Computed values

hybrid DFT (HSE06) gives Sc₃Se₂S(001) surface (space group Immm) (11.4 Å slab) a density of states N(E) averaged over approximately E_F ± 0.2 eV of 0.375 states/eV per atom.